When P(i) in ordered Mg0.25Cd0.25Zn0.5Se (I-42m) is calculated with r2SCAN+rVV10, against HSE06's band edges, the acceptor ionization energy ΔEA from the valence band edge is 1.77 eV.
We ran r2SCAN+U on NiSnF4 (P-1) and found that its elongation ratio of the Wulff shape is 1.33, its particle flatness (Wulff model) is 2, its relative area of the most exposed facet family in the Wulff construction is 50 %, its weighted surface energy γ̄ (Wulff shape) is 0.29 J m⁻², its E_form (5 nm NP) is -2.306 eV atom⁻¹ and its Wadell sphericity of the Wulff polyhedron is 0.79.
We ran r²SCAN on V(O) (q = 0) in ordered BaZr0.75Ti0.25O3 (I4mm) (O-rich) and found that its formation enthalpy is 6.12 eV.
When scheelite lutetium lithium fluoride is calculated with HSE06, the volume per atom is 11.6 Å3/atom.
We ran r2SCAN+rVV10 on a (0 1 0) slab of Al4 S7 Zn1 (Pmn2_1) and found that its surface energy γ is 0.47 J m⁻².
We ran r²SCAN on a (1 0 0) slab of Cu3 Ga2 Pd3 (P-4m2) and found that its surface energy γ is 1.49 J m⁻².
We ran r²SCAN on Bi15Sc16WO48 (R3) (remark: the magnetic order is undecided) and found that its net magnetic moment μ is 0.04 μB/atom.
When the (0001) surface of TmMn6Ga2Sn4 (P6/mmm) is calculated with RPBE, the surface energy γ is 0.75 J m⁻².
We ran r²SCAN on Hf3 Li1 Rh4 (P4/mmm) and found that its net magnetic moment μ is 0.00 μB/atom.
When Al2 Mn1 Si1 (P6_3/mmc) is calculated with r²SCAN, the transport spin polarisation Pt (negative for minority spin) is 0.00 %, the minimum plasma frequency over all directions is 1.91 eV, the maximum plasma frequency over all directions is 3.52 eV, the ρλ product is 21.7 10⁻¹⁶ Ω m², the minimum ρλ over the transport axes is 17.0 10⁻¹⁶ Ω m² and the ρλ figure of merit along the least favorable axis is 48.7 10⁻¹⁶ Ω m².
In experiments on AlCl3 (C2/m), the density is 2.44 g/cm³ (288 to 298 K) and the cohesive energy is 1395.6 kJ/mol, or 3.6161 eV per atom (298 K, standard enthalpy of atomisation). We ran r²SCAN on AlCl3 (aluminium trichloride) (Cmcm) and found that its calculated density is 2.32 g/cm3, its energy above the lowest-energy combination of other phases is 160 meV per atom and its atomization energy per atom is 3.49 eV atom⁻¹.
We ran r2SCAN+rVV10 on In1 S3 Sm1 (Pnma) (remark: 4f moments left out) and found that its net magnetic moment μ is 0.00 μB/atom.
We ran RPBE on the (131) surface of TmZrNi8As4 (Cmmm) and found that its energy of hydrogen adsorption with the revised Perdew–Burke–Ernzerhof (RPBE) functional is -0.48 eV, its energy of nitrogen adsorption with the revised Perdew–Burke–Ernzerhof (RPBE) functional is -0.16 eV and its RPBE adsorption energy difference E_ads(H) − E_ads(N) is -0.31 eV.
We ran r²SCAN on H(i) in As2 Fe1 V1 (Pmc2_1) and found that its binding energy Eb of one inserted H atom is -0.86 eV, its ΔV on adding one H atom is 0.3 Å³, its M_tot(host cell + one H atom) − M_tot(host cell) is 0.10 Bohr magnetons and its total moment difference M_tot(host) − M_tot(host + one H atom) is -0.10 Bohr magnetons.
We ran HSE06 on CsBF4 (cesium fluoborate) (Pnma) and found that its calculated E_gap is 10.23 eV.
When Ag1 O13 P4 Ta1 (P2_12_12_1) is calculated with r²SCAN, the E_form is -2.29 eV atom⁻¹.
When Co2 Ge2 Sr1 (I4/mmm) is calculated with r²SCAN, the elongation ratio of the Wulff shape is 1, the particle flatness (Wulff model) is 1.45, the weighted surface energy γ̄ (Wulff shape) is 1.103 J m⁻², the E_form (5 nm NP) is -0.199 eV atom⁻¹ and the Wadell sphericity of the Wulff polyhedron is 0.91.
When Ge2 Sc7 Te2 (Imm2) is calculated with r2SCAN+rVV10, the incompressibility is 79 GPa.
When O8 Pb3 Sn1 (P3_221) is calculated with HSE06, the calculated E_gap is 1.77 eV.
When a (1 0 0) slab of rock-salt yttrium monoarsenide (Fm-3m) is calculated with r²SCAN (remark: on (100), next to As and Y), the activation barrier Ea for H2(ads) dissociation calculated with the r2SCAN functional is 1.92 eV, the activation barrier Ea for dissociative adsorption of H2(g) calculated with the r2SCAN functional is 1.787 eV and the DFT-r2SCAN transition-state energy for bond cleavage in H2 is 1.79 eV.
When the (210) surface of HgZn3Se4 (P-43m) is calculated with LDA, the surface energy γ is 0.58 J m⁻².
We ran r2SCAN+rVV10 on Sb4 V3 (C2/m) and found that its modulus of rigidity (G) is 57 GPa and its Young modulus is 140 GPa.
We ran r2SCAN+rVV10 on a (01-12) slab of K2 O3 Se1 (P-3) and found that its surface energy γ is 0.41 J m⁻².
When K4 Se4 Sn1 (Pnma) is calculated with r²SCAN, the clamped-ion permittivity ε∞ computed with the r2SCAN functional is 3.79.
When CoRh2O4 (Fd-3m) is calculated with r²SCAN, the volume per atom is 11.0 Å3/atom.
We ran r2SCAN+rVV10 on RuCd8In15Ge8As32 (I-4) and found that its maximum atomic magnetic moment μ_max is 0.24 Bohr magnetons, its volume magnetization μ0M is 0.00 T, its absolute spin polarisation at the Fermi level is 0.00 % and its ferromagnetic stabilization energy relative to the lowest competing magnetic order is -4 meV per magnetic atom.
We ran r2SCAN+rVV10 on Au6 Rb4 S2 Se3 (P-62c) and found that its E_form is -0.69 eV atom⁻¹.
We ran r2SCAN+rVV10 on Hf1 Na1 Sb2 (R-3m) and found that its volume per atom is 27.1 Å3/atom.
We ran r²SCAN on Ca1 Pd4 Sb2 (P4_2/mnm) and found that its modulus of rigidity (G) is 31 GPa and its Young modulus is 86 GPa.
We ran r²SCAN on Fe(i) in beta-gallium sesquiselenide (Cc) and found that its ΔV on adding one Fe atom is 22.6 Å³ and its M_tot(host cell + one Fe atom) − M_tot(host cell) is 2.88 Bohr magnetons.
We ran r2SCAN+U on Fe2V4O13 (iron tetrapolyvanadate) (P2_1/c) and found that its maximum atomic magnetic moment μ_max is 4.00 Bohr magnetons, its volume magnetization μ0M is 0.00 T and its ferromagnetic stabilization energy relative to the lowest competing magnetic order is -6 meV per magnetic atom.
We ran r2SCAN+rVV10 on F5 Sb1 Sr1 (Pbcm) and found that its net magnetic moment μ is 0.00 μB/atom.